DFT results

RPBE + harmonic transition-state theory on rescaled rev-vdW-DF2 geometries and vibrations gives nitrogen out-diffusion at the Si-terminated C49-TiSi₂(021) surface (axes a < c < b, 1.2 N atoms/nm², from its most stable site up to 2.37 Å deep to that on the surface) (remark: not checked against measurements; the real surface would probably be partly covered by its own adatoms) a log10 of the rate coefficient in 1/s at 200 °C of 4.2, a log10 of the rate coefficient in 1/s at 300 °C of 5.7 and a log10 of the rate coefficient in 1/s at 400 °C of 6.8.